Simulation summary

We ran r²SCAN+rVV10 on methoxo(methyl)bis(methylcyclopentadienyl)hafnium adsorbed on pristine Cu(111) (1.48 nm² supercell) and found that its d(H_ads–Cu_surf), shortest is 1.98 Å and its sum of the Bader net atomic charges over the adsorbed molecule is 0.03 e.

We ran r²SCAN+rVV10 on (1-ethyl-1,4-cyclohexadiene)(ethylbenzene)ruthenium adsorbed on Cu native-oxide surrogate, Cu2O(100) with 5.6 bridging OH per square nanometer (1.43 nm² supercell) (remark: crowded by its periodic images) and found that its d(H_ads–Cu_surf), shortest is 2.51 Å, its relative lengthening of the molecule's most elongated Ru-C bond upon adsorption is 4 % and its sum of the Bader net atomic charges over the adsorbed molecule is -0.01 e.